First-principles data

Calculations on the Fr2PoCl4Br2(100) surface (I4/mmm) (slab thickness = 7.7 Å) with MS1 yield an ionisation energy of 6.90 eV.

With GGA-PBEsol, we obtain for a sheet of In3Se4 a D(E) averaged from about 0.4 eV below to about 0.4 eV above EF of 0.178 states/eV per atom.

Calculations on Bi substituting for Pt in B20 PtAl (P213) (1 in 16) with TASK yield a D(E) averaged from about 0.4 eV below to about 0.4 eV above EF of 0.216 states/eV per atom.

With BEEF-vdW, we obtain for Mn2Fe9Co5 (P4/mmm) a D(E) averaged from about 0.4 eV below to about 0.4 eV above EF of 0.815 states/eV per atom, a near-EF spin polarization of 6.72 % and a maximum local spin moment of 2.533 μ_B.

With GGA-PBEsol, we obtain for Au3Cu2 (I4/mmm) (remark: doubtful) a D(E) averaged from about 0.4 eV below to about 0.4 eV above EF of 0.265 states/eV per atom.

Calculations on a sheet of KPb2C2O6F (P63/mmc) (1 layer) with r²SCAN+D3(BJ) yield an ionisation energy of 5.45 eV.

Calculations on the Ti2Mo2CN(010) surface (Imm2) (slab thickness = 4.2 Å) with r²SCAN yield a vacuum work function of 3.76 eV.

With optB86b-vdW, we obtain for MoMn2Ga (Fm-3m) (remark: doubtful) a magnetization M of 1.21 μB per atom.